Simulation summary

Formula & Case & Method & Remark & Mean Bader charge of N [e] & Mean Bader charge of Ru [e] & Mean Bader charge of W [e] \\
\hline
amorphous-phase Ru46W28N26 & non-spin-polarized & DFT-r2SCAN & a learned potential made the glass & -1.32 & -0.07 & 1.34 \\